HSE06 ΔSCF on r2SCAN+rVV10 geometries predicts that an O atom (bonded to Mo, and to Hf of the surface) of intact adsorbed MoO2Cl2 on hydroxylated m-HfO₂(1̄11) termination (per nm²: 2.3 terminal OH, 2.3 μ-OH, 2.3 H₂O) (surface concentration Γ = 0.76 nm⁻²) (remark: its lab check passed, but had no case like this; a bond of the surface opens) has a core-level O 1s binding energy (from the vacuum level of the adsorbate-free surface, calibrated to one measured line) of 535.78 eV and a core-level O 1s binding-energy shift (relative to the substrate's own line) of 1.06 eV.
PBEsol ΔSCF on r2SCAN+rVV10 geometries gives an O atom (in C5H5O3Ru; bonded to O and C; one of 2 alike) of the adsorbed product of the step O-Ru(C5H5)* + O3 → O-Ru(C5H5O3)* (earlier: RuCp2 binds at O-H and loses Cp as CpH) on α-cristobalite SiO₂(101) with 4.9 Q³ silanols/nm² (surface concentration Γ = 0.61 nm⁻²) (remark: its lab check passed, but had no case like this; the product may have lower forms) a core-level O 1s binding energy (from the vacuum level of the adsorbate-free surface, calibrated to one measured line) of 539.12 eV and a core-level O 1s binding-energy shift (relative to the substrate's own line) of 1.18 eV.